## ZrSe2S in No. 11
r2SCAN+rVV10 shifted to the HSE06 gap results
589 nm index of refraction with vibration direction nearly normal to (001): 3.10
RI at 589 nm (along b): 3.39
index of refraction at 7° to the a-axis for a wavelength of 589 nm: 3.65